{"formula": "Zr2Fe2In", "sg": "Cmmm", "case": "(130) surface", "xc": "r²SCAN", "workfunction [eV]": 3.98}